Calculated properties

| Crystal | Space group | Case | Method | Remark | Result |
|---|---|---|---|---|---|
| orthorhombic PbSi2Ge3 | No. 21 | - | PW91 | doubtful: it includes the strain energy of another functional's geometry | energy relative to the I-4m2 order -0.793 meV/atom |
| tetragonal ordered MnSe0.5Te0.5 | No. 123 | - | MACE-MPA-0 (machine-learned potential) | not the ground state | shear modulus (Hill average) 27.53 GPa; Young's modulus (Hill average) 69.35 GPa; Poisson's ratio (Hill average) 0.260; longitudinal speed of sound in a polycrystal 3.776 km/s; transverse speed of sound in a polycrystal 2.152 km/s; elastic Debye temperature 253.8 K |
| ZrPtS2Se2 | - | nanosheet | DFT (PBE) | - | hole mass (harmonic mean over directions) 0.359 m_e |
| delta-niobium nitride | - | - | r2SCAN meta-GGA | - | density of states within about 0.2 eV of the Fermi level 0.439 states/eV per atom; mean Fermi velocity 8.896 10⁵ m/s |